Computed values

When Sc_Ir in IrAl(110) (Al/Ir-terminated, site depth 0.3 Å) is calculated with rev-vdW-DF2, the height of Sc above the clean surface's top atoms is 0.25 Å, the displacement of Sc from the lattice site is 0.50 Å, the distance from Sc to the nearest Ir is 2.74 Å, the distance from Sc to the nearest Al is 2.89 Å, the Bader charge of Sc is 1.38 e and the largest displacement of a host atom is 0.32 Å.
We ran rev-vdW-DF2 on Sc in place of one Ti atom 0.6 Å below the Si/Ti-terminated C54-TiSi2(131) surface (axes a < b < c) and found that its height of Sc above the clean surface's top atoms is -0.35 Å, its displacement of Sc from the lattice site is 0.27 Å, its distance from Sc to the nearest Si is 2.59 Å, its distance from Sc to the nearest Ti is 3.19 Å, its Bader charge of Sc is 1.29 e and its largest displacement of a host atom is 0.24 Å.
We ran rev-vdW-DF2 on the Si-terminated ZrSi2(021) surface with one Si atom at 5.3 Å depth replaced by Sc (c < a < b setting) and found that its height of Sc above the clean surface's top atoms is -5.27 Å, its displacement of Sc from the lattice site is 0.06 Å, its distance from Sc to the nearest Si is 2.71 Å, its distance from Sc to the nearest Zr is 2.93 Å, its Bader charge of Sc is 1.23 e and its largest displacement of a host atom is 0.21 Å.
When Sc in place of one Ti atom 4.5 Å below the Ti(0001) surface is calculated with rev-vdW-DF2 (remark: magnetic, but relaxed without spin), the height of Sc above the clean surface's top atoms is -4.49 Å, the displacement of Sc from the lattice site is 0.04 Å, the distance from Sc to the nearest Ti is 2.91 Å, the Bader charge of Sc is 0.89 e and the largest displacement of a host atom is 0.12 Å.
When one Sc atom filling a single Si vacancy in the top atomic layer of the Si-terminated (10-12) facet of TaSi2 is calculated with rev-vdW-DF2, the height of Sc above the clean surface's top atoms is 0.51 Å, the displacement of Sc from the lattice site is 0.66 Å, the distance from Sc to the nearest Si is 2.69 Å, the distance from Sc to the nearest Ta is 2.87 Å, the Bader charge of Sc is 1.09 e and the largest displacement of a host atom is 0.17 Å.
When Sc in place of one Ni atom 2.0 Å below the ferromagnetic Ni(111) surface is calculated with rev-vdW-DF2, the height of Sc above the clean surface's top atoms is -1.87 Å, the displacement of Sc from the lattice site is 0.13 Å, the distance from Sc to the nearest Ni is 2.50 Å, the Bader charge of Sc is 1.33 e, the change in the slab's magnetic moment is -3.2 μB and the largest displacement of a host atom is 0.19 Å.